Computed values

Task: estimate the HSE06 result for Cs2MoO2S2 (C2/c).
Answer: theoretical band-gap energy 3.20 eV

Q: What does HSE06 give for In3BP4 (P-4m2)?
A: The theoretical band-gap energy is 0.98 eV.

Task: estimate the HISS result for YZr2Al6 (P6/mmm).
Answer: theoretical band-gap energy 0.00 eV

Task: estimate the r2SCAN result for Hf7Ir (I4/mmm).
Answer: theoretical band-gap energy 0.00 eV

Task: estimate the r2SCAN result for Sc2AlGa (Fm-3m).
Answer: theoretical band-gap energy 0.00 eV

Q: What does PBEsol+SOC give for Nb6SnBi (Pm-3)?
A: The theoretical band-gap energy is 0.00 eV.

Task: estimate the r2SCAN result for Zn4SiGeO8 (F-43m).
Answer: theoretical band-gap energy 2.69 eV

Task: estimate the r2SCAN result for Al2NP (R3m) (-1.5% biaxial strain in the (0001) plane).
Answer: theoretical band-gap energy 0.00 eV